DFT results

Calculations on Mo((CH3)3CN)2(N(CH3)2)2 adsorbed on Si-terminated tetragonal MoSi2(112) precovered with 19.4 Mo per nm² (in-plane cell area 1.65 nm²) with rev-vdW-DF2 (remark: an adsorbed state may be short-lived) yield a largest C-N bond length inside the adsorbate of 1.51 Å and an intramolecular C–H bond length of the adsorbed species of 1.15 Å.
With rev-vdW-DF2, we obtain for Ni(dmap)2 adsorbed on Ni/Si-terminated NiSi(111) precovered with 3.9 I per nm² (1.54 nm² cell, dmap: 1-dimethylamino-2-propoxide) a largest C-N bond length inside the adsorbate of 1.50 Å and an intramolecular Ni–N bond length of the adsorbed species of 2.07 Å.
Calculations on Al(N(CH3)2)2(iPr-amd) adsorbed on Al/Cu-terminated θ-CuAl2(101) (iPr-amd: N,N'-diisopropylacetamidinate) with rev-vdW-DF2 yield a largest C-N bond length inside the adsorbate of 1.49 Å.